Simulation summary

compound; symmetry; case; functional; result
PbRuO3; Pm-3m, #221; pressurized to 5 GPa; MACE-MPA-0 (machine-learned potential); volume 12.5 Å³ per atom
antiperovskite Ti3InC; -; -; LDA; density of states within about 0.2 eV of the Fermi level 0.689 states/eV per atom
ScInAl2O6; R3, #146; uniaxial strain ∥ [0001]: -3%; WC; hole mass (harmonic mean over directions) 0.933 m_e
BaSrTi2S6; P-6m2; -; MACE-MPA-0 (machine-learned potential); volume 22.9 Å³ per atom